Within r²SCAN, AuAl5Si4 (Pm) is found to have a net magnetic moment of 0.00 μB per atom.
Within r²SCAN, Sc2Ga3N5 (P3m1) (spin polarisation off) is found to have a density of 5.36 g/cm³, a cohesive energy of 5.25 eV/atom and a states at Fermi level of 0.117 per eV per atom.
Within r²SCAN, Cr2ZnC (P63/mmc) is found to have a formation energy of 0.03 eV per atom.
SrNbN2 (Pmmn) was studied in r²SCAN, where its formation energy equals -1.21 eV per atom.
Mn2AlSn3Si3 (Cmcm) (u: 6.6, double counting: fixed, bands: pbesol, kelvin: 600) was studied in PBEsol+DMFT at 600 K with U = 6.6 eV and a fixed double counting, where its magnetic ions' share of the states at the poorer edge of the gap by DMFT, taken as 0 if there is no gap or a wide band sets it equals 0.00 %.
Within r²SCAN, the (103) surface of ThCr2Si2 (I4/mmm) is found to have a work function of 3.84 eV.
Within r²SCAN, Zr3MoN6 (Pna21) is found to have a density of 5.64 g/cm³, an energy above competing phases of 111 meV/atom and a cohesive energy of 6.43 eV/atom.
Within r2SCAN+rVV10, PtSn3O5 (Pm) is found to have a density of 9.01 g/cm³, an energy above competing phases of 55 meV/atom, a cohesive energy of 5.07 eV/atom and a states at Fermi level of 0.07 per eV per atom.
Within r²SCAN, Cu3GaO6 (C2/m) is found to have a volume of 10.2 Å³ per atom.
Mg4Ru2O9 (P-3c1) was studied in r²SCAN, where its volume equals 10.4 Å³ per atom.
Within r2SCAN+rVV10, the (100) perovskite BaZrS3 surface is found to have an ionization potential of 6.18 eV.
Mn2Au3Si (Fd-3m) was studied in r²SCAN, where its largest atomic moment equals 3.53 μB, its magnetisation equals 0.00 T, its size of the spin polarisation at Fermi level equals 0.00 % and its lead of parallel spins over the best other order equals -15 meV per magnetic atom.